amorphous InGaZnO4 (cooled at 270 K/ps), O atom (bonded to 1 In and 3 Zn; 3.99 Å from the defect) at interstitial H (charge -1; as a hydroxyl; nearest metals Zn at 2.4 Å, Ga at 2.4 Å, Ga at 2.8 Å, Ga at 3.4 Å and Ga at 3.6 Å)
functional: LAK on r2SCAN geometries
remark: such values missed their lab check; a learned potential made the glass; metals trap two of the electrons, and in HSE06 such forms are almost never as stable as charge +1; includes a lasting rearrangement of the glass
¹⁷O quadrupole coupling constant (C_Q): -2.50 MHz